Simulation summary

With HSE, we obtain for N on O's site next to N on O's site in wurtzite ZnO in P63mc (in its lowest form at each charge) (remark: not checked against measurements) a hydrostatic strain-induced shift in formation energy for charge state q = +2 at ΔV/V = -1.5%, with EF at the valence band maximum of 185 meV, a hydrostatic strain-induced shift in formation energy for charge state q = +2 at ΔV/V = +1.5%, with EF at the valence band maximum of -200 meV, a change in defect formation energy at -2% biaxial strain in the (001) plane for charge state +2, with the Fermi level at the VBM of 279 meV, a change in defect formation energy at +2% biaxial strain in the (001) plane for charge state +2, with the Fermi level at the VBM of -393 meV, a strain-induced shift in formation energy for the lowest-energy defect orientation, uniaxial stress along [100], -1% strain, q = +2, EF = E_VBM of 76 meV and a strain-induced shift in formation energy for the lowest-energy defect orientation, uniaxial stress along [100], +1% strain, q = +2, EF = E_VBM of -21 meV. Calculations on the V_Zr–H complex in ZrB₂ (zirconium boride) in P6/mmm (H adjacent to 1 B) with r²SCAN yield a minimum H-B distance of 1.32 angstrom, a separation between H and the nearest non-vacant B site of the ideal lattice of 1.37 angstrom and a distance from H to the nearest Zr vacancy of 1.5 angstrom.